Simulation summary

monoclinic AgMgGaTe$_3$ (silver magnesium gallium telluride) [No. 8], (010) facet by the study of adsorption in HSE06 (starting from r2SCAN+rVV10's structures) → ΔE$_{ads}$(CO) at the HSE06 level -0.35 eV
orthorhombic Ag$_2$NiF$_4$ (silver nickel fluoride) [No. 55], (010) facet by the study of adsorption in HSE06 (starting from r2SCAN's structures) → ΔE$_{ads}$(CO) at the HSE06 level -0.27 eV
BaZnVF7 [P21/c], (100) surface by the study of adsorption in HSE06 (starting from r2SCAN+rVV10's structures) → ΔE$_{ads}$(CO) at the HSE06 level -0.20 eV
rhombohedral LaGdO$_2$ (lanthanum gadolinium oxide) [No. 166], (10$\bar{1}$4) facet by the study of adsorption in HSE06 (starting from r2SCAN's structures) → ΔE$_{ads}$(CO) at the HSE06 level -0.98 eV